Task: estimate the rev-vdW-DF2 result for the band of the symmetric Si-H stretch of SiH2 bonded to two Ge (one mode per cell) at the reacting site before the step SiH2* → SiH* + H* (bridging neighbouring atoms of two dimers in one row (Ge and Ge)) on otherwise clean Si(001)-2×1, with its top layer of Ge (2.4 nm² cell).
Answer: d_avg of the bonds involved in the stretching mode 1.505 Å

Q: What does GGA-PBEsol give for the band of the O-H stretch of OH bonded to three Mo (one mode per cell) at the reacting site after the step H2O → OH* + H* (H2O dissociates at a bond to H) on Mo(110) with 0.5 ML O in threefold hollows, (2×1) (A_cell = 1.1 nm²) (remark: the product may have lower forms)?
A: The d_avg of the bonds involved in the stretching mode is 0.979 Å.

Task: estimate the rev-vdW-DF2 result for the band of the O-H stretch of hydrogen-bonded OH bonded to Si (mixed with the O-H stretch of hydrogen-bonded OH bonded to Hf and Si; one mode per cell) at the reacting site after the step O-HfI3* + H2O → O-HfI2(OH)* + HI (earlier: HfI4 binds at O-H and loses I as HI) on α-cristobalite SiO₂(101) with a single-silanol density of 4.9 nm⁻² (A_cell = 1.6 nm²) (remark: the product may have lower forms).
Answer: d_avg of the bonds involved in the stretching mode 0.989 Å

Task: estimate the r2SCAN+rVV10 result for the band of the O-H stretch of hydrogen-bonded OH bonded to Ga and In (the lower in wavenumber of 2 such; one mode per cell) at the reacting site after the step O-H* + WF6 → O-WF5* + HF on amorphous InGaZnO4 with 6.9 OH per nm² (1.2 nm² cell) (remark: one small patch, and a learned potential made the glass; the product may have lower forms).
Answer: d_avg of the bonds involved in the stretching mode 0.988 Å, bond-projected interatomic force constant in Cartesian coordinates 37.6 eV/Å² and H···O hydrogen-bond length 1.75 Å

Task: estimate the r2SCAN+rVV10 result for the band of the C-H stretch of CH bonded to two C and Ru (8 modes per cell) at the reacting site after the step RuCp2 → C10H9Ru* + H* (RuCp2 dissociates at a C-H bond of a ring) on Ru(0001) covered by a quarter monolayer of hcp-hollow O in a (2×2) structure (A_cell = 1.0 nm²) (remark: the product may have lower forms).
Answer: d_avg of the bonds involved in the stretching mode 1.081 Å and bond-projected interatomic force constant in Cartesian coordinates 33.7 eV/Å²

Task: estimate the rev-vdW-DF2 result for the band of the Hf-O stretch of O bonded to three Hf (mixed with the antisymmetric Hf-O stretch of OH bonded to two Hf; antisymmetric Hf-O stretch of O bonded to three Hf; the higher in wavenumber of 2 such; one mode per cell) at the reacting site after the step O-H* + O-HfCl3* → (O)2HfCl2* + HCl (earlier: HfCl4 binds at O-H and loses Cl as HCl; one surface proton had also moved) on hydroxylated monoclinic HfO2(001), with 7.6 bridging OH per nm² (1.1 nm² cell) (remark: the product may have lower forms).
Answer: d_avg of the bonds involved in the stretching mode 2.095 Å

Q: What does rev-vdW-DF2 give for the band of the symmetric C-H stretch of CH3 bonded to C (the higher in wavenumber of 2 such; one mode per cell) at the reacting site after the step ZnEt2 → ZnEt* + Et* on pristine Ir(111) slab (A_cell = 1.0 nm²) (remark: the product may have lower forms)?
A: The d_avg of the bonds involved in the stretching mode is 1.105 Å.

Task: estimate the GGA-PBEsol result for the band of the C-H stretch of CH bonded to two C and Ta (one mode per cell) at the reacting site after the step RuCp2 → Ru(C5H5)* + C5H5* on pristine Ta(110) slab (A_cell = 1.2 nm²) (remark: the product may have lower forms).
Answer: d_avg of the bonds involved in the stretching mode 1.091 Å

Task: estimate the rev-vdW-DF2 result for the band of the symmetric Hf-Cl stretch of Cl bonded to Hf (one mode per cell) at the reacting site after the step O-H* + HfCl4 → O-HfCl3* + HCl on Si₀.₅Ge₀.₅(100), with OH on each dimer's Si and H on its Ge, on alternate sides of the row (A_cell = 1.2 nm²) (remark: one random arrangement of the alloy; the product may have lower forms).
Answer: d_avg of the bonds involved in the stretching mode 2.339 Å

Task: estimate the GGA-PBEsol result for the band of the antisymmetric C-H stretch of CH3 bonded to N (the highest in wavenumber of 3 such; one mode per cell) at the reacting site after the step Hf(NMe2)4 → Hf(NMe2)3* + NMe2* on bare AlN(10-10) (0.9 nm² cell) (remark: the product may have lower forms).
Answer: d_avg of the bonds involved in the stretching mode 1.105 Å

Q: What does rev-vdW-DF2 give for the band of the symmetric C-H stretch of CH3 bonded to Si (one mode per cell) at the reacting site after the step SiH3CH3(g) → SiH2CH3* + H* (at the two atoms of one dimer (bare Ge and bare Ge)) on clean (2 × 1) Ge(001) surface (A_cell = 2.6 nm²) (remark: the product may have lower forms)?
A: The d_avg of the bonds involved in the stretching mode is 1.103 Å.

Q: What does r2SCAN+rVV10 give for the band of the symmetric N-H stretch of weakly hydrogen-bonded NH2 bonded to Hf and Si (one mode per cell) at the reacting site after the step N-Hf(NH2)(NEtMe)2* + NH3 → N-Hf(NH2)2(NEtMe)* + HNEtMe (earlier: Hf(NEtMe)4 binds at N-H and loses NEtMe as HNEtMe, then NH3 replaces the grafted group's NEtMe with NH2, releasing HNEtMe) on β-Si₃N₄(0001) with NH₂ and NH coverages of 6.0 and 6.0 nm⁻² (A_cell = 1.5 nm²) (remark: the product may have lower forms)?
A: The d_avg of the bonds involved in the stretching mode is 1.017 Å, the bond-projected interatomic force constant in Cartesian coordinates is 40.1 eV/Å² and the H···N hydrogen-bond length is 2.60 Å.

Task: estimate the rev-vdW-DF2 result for the band of the Al-O stretch of O bonded to three Al and Hf (mixed with the Hf-O stretch of O bonded to Al and Hf; symmetric Hf-O stretch of O bonded to three Al and Hf; one mode per cell) at the reacting site after the step HfCl3* → HfCl2* + Cl* (earlier: HfCl4 dissociates at its bond to Cl) on bare α-Al2O3(0001) (1.4 nm² cell) (remark: other bonds also changed, which the equation doesn't show; the product may have lower forms).
Answer: d_avg of the bonds involved in the stretching mode 1.865 Å

Q: What does r2SCAN+rVV10 give for the band of the antisymmetric Ga-F stretch of F bonded to two Ga (4 modes per cell) on fluorinated β-Ga2O3(010), with 2.9 terminal F and 8.7 bridging F per nm² (1.4 nm² cell)?
A: The d_avg of the bonds involved in the stretching mode is 1.852 Å.